Computed values

With GGA-PBEsol, we obtain for Ti$_{3}$SiO (space group Cmcm) an electronic DOS in a window of about ±0.2 eV centered on the Fermi energy of 0.486 states/eV per atom, a G$_{VRH}$ of 96.67 GPa, a VRH Young's modulus of 247.1 GPa, a ν$_{VRH}$ of 0.278, a longitudinal sound speed in the polycrystalline material of 8.003 km s⁻¹ and a transverse sound velocity v$_{t}$ of the polycrystalline aggregate of 4.437 km s⁻¹.